Q: What does r2SCAN give for Hf4PbB7 (hafnium lead boride) (P-6m2, No. 187)?
A: The calculated density is 11.56 g cm⁻³, the formation energy with respect to competing phases is 31 meV/atom, the cohesive energy per atom is 6.89 eV/atom and the electronic density of states at the Fermi level N(EF) is 0.17 per eV per atom.